{"formula": "trigonal Li₃Te₂", "sg": "#164", "xc": "HSE06", "theoretical band gap [eV]": 0.0}
{"formula": "trigonal LaYO₃", "sg": "#156", "case": "-0.75% isotropic strain within the (0001) plane", "xc": "sX-LDA", "theoretical band gap [eV]": 5.3}